Simulation summary

Ti3YBa2O8 (space group P4/mmm) | r2SCAN | bulk modulus: 159 GPa
InMg2AsN4 (space group Pmn2_1) | r2SCAN | bulk modulus: 143 GPa
Sc5Rh4Ag (space group P4/mmm) | r2SCAN | bulk modulus: 130 GPa
SnAuY2 (space group Amm2) | r2SCAN | bulk modulus: 78 GPa
U2CaO6 (space group P-3m1) | r2SCAN | bulk modulus: 158 GPa
Al3CdSr (space group I-4m2) | r2SCAN | bulk modulus: 55 GPa
orthorhombic RhGe | LDA | bulk modulus: 188 GPa
MnCd7Hg24Se32 (space group Cm) | r2SCAN+rVV10 | bulk modulus: 53 GPa
Li2PdPt (space group R3m) | r2SCAN | bulk modulus: 106 GPa
CaScO2Cl (space group C2/m) | r2SCAN | bulk modulus: 66 GPa
Ga2CoFe4 (space group R-3m) | r2SCAN | bulk modulus: 149 GPa
OsV3Ta2 (space group P6_3/mmc) | r2SCAN | bulk modulus: 247 GPa
Hf3C2 (space group Fddd) | r2SCAN | bulk modulus: 180 GPa
Sn3Ba (space group P6_3/mmc) | r2SCAN | bulk modulus: 33 GPa
Hg3OCl4 (space group P2_13) | r2SCAN+rVV10 | bulk modulus: 28 GPa
Cu2LiSi (space group Fm-3m) | r2SCAN | bulk modulus: 117 GPa
ordered CdSiAs0.5P1.5 (space group P-4) | r2SCAN+rVV10 | bulk modulus: 81 GPa
Al7BN8 (space group Cm) | r2SCAN+rVV10 | bulk modulus: 223 GPa
Li2TlBi (space group Fm-3m) | r2SCAN+rVV10 | bulk modulus: 33 GPa
Al2Ca3O6 (space group R-3) | r2SCAN | bulk modulus: 113 GPa
Sn3AgPr5 (space group P6_3/mcm) | r2SCAN+rVV10 | bulk modulus: 60 GPa
Bi10Ba11 (space group Immm) | r2SCAN+rVV10 | bulk modulus: 30 GPa
MnCu2Se4 (space group Imma) | r2SCAN | bulk modulus: 67 GPa
Cu3CoY4 (space group Pmm2) | r2SCAN | bulk modulus: 69 GPa
Al2Se3 (space group Cc) | r2SCAN | bulk modulus: 33 GPa
NbRaO2N (space group P4/mmm) | r2SCAN+rVV10 | bulk modulus: 190 GPa
Ga2Ca5N4 (space group Cmce) | PBEsol | bulk modulus: 75 GPa
Mg3Au2Zn (space group P-3m1) | r2SCAN | bulk modulus: 78 GPa
chalcopyrite AlCuSe2 | r2SCAN+rVV10 | bulk modulus: 75 GPa [experiment: bulk modulus 84 GPa (chalcopyrite)]
CoTcHf2 (space group Fm-3m) | r2SCAN | bulk modulus: 174 GPa
Ti4CsS8 (space group R-3m) | r2SCAN | bulk modulus: 27 GPa
GaAu (space group Pnma) | r2SCAN | bulk modulus: 101 GPa